First-principles data

Calculations on the (10$\bar{1}$0) CuKCl$_2$ surface (space group R$\bar{3}$m) (9.8 Å film) with HSE06 (remark: doubtful: it includes the strain energy of another functional's geometry) yield a surface energy of 0.24 J/m2.
Calculations on the (100) surface of Na2SrCoO4 (space group I-4) (5.7 Å film) with HSE06 yield a surface energy of 0.63 J/m2.
Calculations on the (010) surface of CrCoP (space group Pnma) (7.0 Å film) with r²SCAN (remark: doubtful: it includes the strain energy of another functional's geometry) yield a surface energy of 2.21 J/m2.
Calculations on the (11$\bar{2}$0) surface plane of discandium carbide (Sc$_2$C) (space group P$\bar{3}$m1) (9.9 Å film) with HSEsol (remark: doubtful: it includes the strain energy of another functional's geometry) yield a surface energy of 1.77 J/m2.
With MACE-MPA-0 (machine-learned potential), we obtain for the (11$\bar{2}$0) Al$_5$Ni$_2$Co$_2$Ru surface (space group Cm) (8.1 Å film) a surface energy of 1.83 J/m2.
Calculations on the (110) Cd$_2$Ba surface (space group Imma) (6.6 Å film) with HSE12 (remark: doubtful: it includes the strain energy of another functional's geometry) yield a surface energy of 0.60 J/m2.
Calculations on the (10$\bar{1}$0) Zn$_3$Ni$_2$IrZr$_3$ surface (space group P$\bar{6}$2m) (12.2 Å film) with vdW-DF2 (remark: doubtful: it includes the strain energy of another functional's geometry) yield a surface energy of 1.56 J/m2.
Calculations on the (100) ZnCo$_2$Sc$_2$ surface (space group Immm) (11.8 Å film) with vdW-DF2 (remark: doubtful: it includes the strain energy of another functional's geometry) yield a surface energy of 1.56 J/m2.
With MS0, we obtain for the (110) surface of RbK4F5 (space group C2/m) (10.8 Å film) (remark: doubtful: it includes the strain energy of another functional's geometry) a surface energy of 0.50 J/m2.
Calculations on the (10$\bar{1}$0) PdIr$_5$ surface (space group P$\bar{3}$m1) (4.7 Å film) with r²SCAN yield a surface energy of 2.80 J/m2.
Calculations on the (001) surface of Bi5Se8 (space group F-43m) (17.9 Å film) with PET-OMat-S (machine-learned potential) yield a surface energy of 0.12 J/m2.
With PET-MAD-S 1.6 (machine-learned potential), we obtain for the (110) surface of Au2AgZn (space group P4/mmm) (4.2 Å film) a surface energy of 0.94 J/m2.
With LDA, we obtain for the (111) GaMg$_3$ surface (space group Pm$\bar{3}$m) (12.4 Å film) (remark: doubtful: it includes the strain energy of another functional's geometry) a surface energy of 0.74 J/m2.
With r2SCAN+SOC, we obtain for the (11$\bar{2}$0) Zn$_2$BeSeTe$_2$ surface (space group P3m1) (6.1 Å film) (remark: doubtful: it includes the strain energy of another functional's geometry) a surface energy of 0.36 J/m2.
With EAM (force field), we obtain for the (10$\bar{1}$1) Fe$_7$Ta$_6$ mu phase surface (4.1 Å film) a surface energy of 2.57 J/m2.
With GGA-PBEsol, we obtain for the (110) surface plane of dilithium metasilicate (Li$_2$SiO$_3$) (space group Cmc2$_1$) (4.7 Å film) a surface energy of 0.99 J/m2.